First-principles data

| compound | symmetry | method | result |
|---|---|---|---|
| rhombohedral Hf$_6$ON | R$\bar{3}$, no. 148 | DFT (r2SCAN) | interband imaginary permittivity ε″ at 3 eV 15; interband imaginary permittivity ε″ at 5 eV 6.4 |
| orthorhombic Ba$_5$Sb$_2$AsO | Cmc2$_1$, no. 36 | r2SCAN+rVV10 | magnetization M 0.0 μ_B/atom |
| rhombohedral Na$_4$LiPa$_3$Se$_8$ | R$\bar{3}$m, no. 166 | hybrid DFT (HSE06) | calculated spin-resolved band gap (one channel) 2.86 eV |
| monoclinic CuHgPaTe$_3$ | P2$_1$/m, no. 11 | r2SCAN shifted to the HSE06 gap+SOC | calculated E$_{onset}$ − E$_g$ 0.15 eV; direct optical absorption onset E$_{onset}$ at 10 μm⁻¹ 1.40 eV; absorption coefficient at 589 nm from direct transitions 25 per μm; limiting efficiency of a 0.5-micrometre-thick solar cell based on the direct absorption spectrum 20.8 % |
| ScLi$_{2}$RbBr$_{6}$ | R-3 | r2SCAN+rVV10 | B$_0$ 15 GPa |
| trigonal ordered K$_{0.5}$Na$_{0.5}$FeBr$_4$ | P$\bar{3}$, no. 147 | r2SCAN+U+rVV10 | E(VB) − E(VB−1) in the spin channel of the valence-band maximum 0.00 eV |
| BaPt2O4 | I41/a | DFT (r2SCAN) | interband imaginary permittivity ε″ at 3 eV 1.5; interband imaginary permittivity ε″ at 5 eV 3.7 |
| tetragonal La$_5$ZnGa$_2$ | I4/mcm, no. 140 | DFT (r2SCAN) | B$_0$ 39 GPa |